crystal, system, method, remark, binding energy (positive if bound) relative to interstitial H 4.0 Å into the amorphous SiO2 (Fermi level at mid-gap of amorphous ZrO2) [eV]
oxygen vacancy with incorporated hydrogen near the interface between amorphous ZrO2 and the amorphous SiO2 beneath it, 0.3 Å into the amorphous ZrO2 from interface 1, HSE, "one site in one model; a lower structure may be missing; the passivant doesn't stay bonded at the defect; binding against interstitial H probably comes from the glass's unlike sites, not an attraction; includes a wider rearrangement of the stack; not checked against measurements", 0.84